amorphous InGaZnO4, O atom (bonded to 2 In and 1 Ga; 2.76 Å from the defect) at interstitial H (charge -1; as H on metal; nearest metals Zn at 1.7 Å, Ga at 1.9 Å, In at 3.0 Å, In at 3.3 Å and Zn at 3.4 Å) by HSE06 on r2SCAN geometries (remark: such values missed their lab check; a learned potential made the glass; usually not the lowest form at this charge) → ¹⁷O quadrupole coupling C_Q (eQV_zz/h) 5.40 MHz